DFT results

* K2FeGeTe4 (I-42m, No. 121), uniaxial strain ∥ [001]: -0.5%: SevenNet-l3i5+D3(BJ) (machine-learned potential) (remark: without LO-TO splitting) top optical phonon 200 cm⁻¹
* ordered InP0.8Sb0.2 (I-4m2, No. 119), -3% (001) biaxial strain, out-of-plane dimension fixed: PBEsol (remark: without LO-TO splitting) top optical phonon 341 cm⁻¹
* Zr4Ga2CN (P-3m1): PBEsol (remark: without LO-TO splitting) top optical phonon 589 cm⁻¹
* TiIr7 (Fm-3m, No. 225), -1% (001) biaxial strain: HSE06 (remark: without LO-TO splitting) top optical phonon 226 cm⁻¹